Simulation summary

| compound | space group | functional | result |
|---|---|---|---|
| LaPd8Pt4 | I4/mmm | r2SCAN meta-GGA | electrons per atom (filled shells, La 5d) 1.9; band centre from the Fermi level (filled shells, La 5d) -2.98 eV; electrons per atom (filled shells, La 4f) 0.2; band centre from the Fermi level (filled shells, La 4f) -2.02 eV; electrons per atom (filled shells, Pd 4d) 9.3; band centre from the Fermi level (filled shells, Pd 4d) -2.44 eV |
| BaMgAuGa2 | Imm2 | r2SCAN meta-GGA | electrons per atom (filled shells, Ba 5p) 6.0; band centre from the Fermi level (filled shells, Ba 5p) -13.54 eV; electrons per atom (filled shells, Au 5d) 9.7; band centre from the Fermi level (filled shells, Au 5d) -4.85 eV; electrons per atom (filled shells, Ga 4s) 1.4; band centre from the Fermi level (filled shells, Ga 4s) -6.09 eV |
| BiIn2TeO8 | Cmmm | r2SCAN meta-GGA | electrons per atom (filled shells, Bi 6s) 1.5; band centre from the Fermi level (filled shells, Bi 6s) -9.02 eV; electrons per atom (filled shells, Bi 6p) 1.2; band centre from the Fermi level (filled shells, Bi 6p) -4.96 eV; electrons per atom (filled shells, In 5s) 0.5; band centre from the Fermi level (filled shells, In 5s) -6.19 eV |
| Ca2Cu3Al9 | C2/c | r2SCAN meta-GGA | electrons per atom (filled shells, Cu 3d) 9.7; band centre from the Fermi level (filled shells, Cu 3d) -4.43 eV; electrons per atom (filled shells, Al 3p) 2.4; band centre from the Fermi level (filled shells, Al 3p) -4.00 eV |
| K2MnCrCl6 | I4/m | r2SCAN+U+rVV10 | electrons per atom (filled shells, Cl 3p) 5.7; band centre from the valence band top (filled shells, Cl 3p) -3.46 eV |
| scheelite-type hafnium germanate | - | r2SCAN meta-GGA | electrons per atom (filled shells, O 2p) 5.0; band centre from the valence band top (filled shells, O 2p) -2.56 eV |
| La3YO6 | Ia-3 | r2SCAN meta-GGA | electrons per atom (filled shells, O 2p) 4.8; band centre from the valence band top (filled shells, O 2p) -1.31 eV |
| Ba2ScZrS6 | P2_1/c | r2SCAN+rVV10 | electrons per atom (filled shells, Ba 5p) 6.0; band centre from the Fermi level (filled shells, Ba 5p) -11.98 eV; electrons per atom (filled shells, Sc 3d) 1.7; electrons per atom (filled shells, Zr 4d) 2.7; electrons per atom (filled shells, S 3p) 4.9; band centre from the Fermi level (filled shells, S 3p) -1.75 eV |